Computed values

α-cristobalite SiO2(101) slab bearing 4.9 single silanols (≡Si-OH) per square nanometer of surface, band of the O-H stretch of weakly hydrogen-bonded OH bonded to In and Si (one mode per cell) at the reacting site after the step O-SiMe3* + InMe3 → O-InMe2* + SiMe4 (earlier: SiMe3(NMe2) binds at O-H and loses NMe2 as HNMe2), lateral cell size 1.6 nm²
functional: r2SCAN+rVV10
remark: not checked against measurements; the product may have lower forms
out-of-plane IR intensity per cell: 0.4 km/mol